First-principles data

formula	symmetry	case	method	remark	theoretical E_gap [eV]
triclinic C20H20S2	P-1	at a pressure of 2 GPa	DFT-r2SCAN	-	2.65
V2Se5	Pmmn	-	rev-vdW-DF2	doubtful: the gap is so narrow that the bands may be crossed or inverted	0.14